DFT results

Within r²SCAN, AlTa2O6 in Cmmm is found to have a total magnetic moment per atom of 0.0 μ_B/atom. Within r²SCAN, the (3 2 1) tetragonal Sr1 Zn11 surface in I4_1/amd is found to have a specific surface energy of 1.1 J m-2. triclinic Li1 Se2 Si1 in P-1 was studied in HSE, where its computed energy gap equals 2.7 eV. triclinic ordered Hf0.25Zr0.75SnO3 in P1 was studied in r²SCAN, where its computed energy gap equals 2.6 eV. monoclinic Ba5 F36 Ge1 K6 Li5 Rb1 Zn6 in Cm was studied in r2SCAN0, where its total magnetic moment per atom equals 0.0 μ_B/atom. orthorhombic Au2 Nb5 Zn1 in Pmm2 was studied in r²SCAN, where its computed energy gap equals 0.0 eV. Within r²SCAN, Cs12LiAg5BiTa5Te24 in F222 is found to have a compression modulus of 12 GPa. monoclinic Cr7 Fe1 N8 in P2/m was studied in r²SCAN, where its average volume per atom equals 9 A^3/atom. Within r2SCAN+rVV10, orthorhombic K1 Mg1 Rb1 Se2 Si1 Te2 in Cmm2 is found to have a ρ of 4.05 g/cm^3, a decomposition energy (negative if stable) of 22 meV atom⁻¹ and a cohesive energy of the solid of 3.38 eV atom⁻¹. Within HSE, trigonal Ba1 F1 Fe1 O2 in P3_121 is found to have a computed energy gap of 4.2 eV. orthorhombic Al1 As4 Cs1 in Pnma was studied in HSE, where its computed smallest direct band-gap energy Eg,dir equals 0.82 eV, its bandgap calculated with spin–orbit coupling (SOC) equals 0.80 eV, its ρ equals 4.49 g/cm^3 and its decomposition energy (negative if stable) equals 56 meV atom⁻¹. triclinic Ho3 O7 Ta1 in P1 was studied in r²SCAN, where its compression modulus equals 175 GPa. the (1 3 0) orthorhombic Ga1 Hf2 N1 Y1 surface in Cmcm was studied in r²SCAN, where its specific surface energy equals 1.6 J m-2. Within r2SCAN+rVV10, triclinic Bi1 O5 Ru1 in P1 is found to have a rigidity modulus of 13 GPa and an E of 35 GPa. rhombohedral I2 Te1 Zr2 in R-3m was studied in optB86b-vdW, where its average volume per atom equals 28 A^3/atom. Within r2SCAN+rVV10, tetragonal Ca2 Cl3 Na1 Ni1 in P4/mmm is found to have an average volume per atom of 24 A^3/atom. The (001) surface of Pd2RhTe2Se in Pnma was studied in GGA-PBEsol, where its vacuum work function equals 4.7 eV. Mg2HfTi2CN4 in R-3m was studied in r²SCAN, where its average volume per atom equals 10 A^3/atom. rhombohedral Ge3 Mg3 O12 V2 in R3 was studied in r2SCAN+U, where its maximum local magnetic moment equals 1.72 μB, its volume magnetization μ0M equals 0.00 T and its E(lowest non-FM order) − E(FM) equals -2 meV per magnetic atom. Within r²SCAN, Ir2VO6 in P42/mnm is found to have an enthalpy of formation of -1.5 eV atom⁻¹. Within r²SCAN, trigonal Na1 S3 Zr2 in P-3m1 is found to have a total magnetic moment per atom of 0.0 μ_B/atom. Within r2SCAN+U, triclinic Cu3 Ga1 Ni3 O28 P8 Tl1 in P1 is found to have a rigidity modulus of 48 GPa and an E of 121 GPa. Within r²SCAN, trigonal C4 In1 Sb1 Ta4 Zr2 in P3m1 is found to have an enthalpy of formation of -0.7 eV atom⁻¹. Within r²SCAN, orthorhombic Cs8 H1 N21 O1 in Pmm2 is found to have a total magnetic moment per atom of 0.0 μ_B/atom.